Computed values

According to DD-r2SCAN, a Sr substitutional on Hf next to the H interstitial in monoclinic HfO2 (space group P21/c) (total magnetization (μB): 1 for q = +2, 0 for q = +1, metastable minimum for q = +1) (remark: such values missed their lab check) has a ħω_eff, charge state q = +2, along the +2/+1 configuration coordinate of 26 meV, a structural relaxation energy of the q = +1 state from the atomic positions of the q = +2 state of 1.43 eV, a Huang–Rhys factor on the q = +1 potential energy surface, starting from the q = +2 structure of 43, a ħω_eff, charge state q = +1, along the +2/+1 configuration coordinate of 29 meV and a full width at half maximum of the emission band at 0 K for electron capture at charge +2 of 0.56 eV.